DFT results

## hydrogenated amorphous carbon with 36 atomic percent hydrogen (simulated as C96H54), reaction C=C + NH3 → C(NH2)-CH of one molecule with one C=C bond, at one 1.36 Å bond picked for a low transition state, with the attacked C bonded to 3 C, and the double bond's other C to 3 C at angles of 117° and 124° to the bond, with the molecule beside it, before it reacts
r2SCAN+rVV10 results
remark: the glass is a bond-switching model
distance from the attacked C to the double bond's other C: 1.35 Å
internuclear distance r between the attacked carbon and the nitrogen of the attacking molecule: 2.72 Å
r(N_mol···H_transferred): 1.02 Å
distance from the double bond's other C to the transferred H: 2.96 Å